{"formula": "InSnBi", "sg": "Pnma", "xc": "GGA-PBEsol", "E_f [eV atom⁻¹]": 0.04}
{"formula": "BGGS", "sg": "P1, no. 1", "xc": "HSE", "E_f [eV atom⁻¹]": -1.05}